Simulation summary

Formula; Symmetry; Case; Functional; Result
BCo6Ge2; P-62m; neutral cobalt antisite on the germanium site, supercell size: 27 atoms; r2SCAN+rVV10; "average DOS within approximately ±0.4 eV of the Fermi level 0.787 states/eV per atom; degree of spin polarisation around EF -68.11 %; total spin magnetic moment of the cell 26.21 μ_B; largest local magnetic moment (spin contribution) 1.913 μ_B"
Nb2WMoSi8; Cmm2; -; DFT (r2SCAN); average DOS within approximately ±0.4 eV of the Fermi level 0.247 states/eV per atom
AgAlAu2Te4; I-42m; bismuth atom occupying a gold lattice site, 1 out of 8; TM; average DOS within approximately ±0.4 eV of the Fermi level 0.501 states/eV per atom
Pt2SrZn3; P6/mmm; lanthanum atom occupying a strontium lattice site, 1 out of 6; HSE12; average DOS within approximately ±0.4 eV of the Fermi level 0.308 states/eV per atom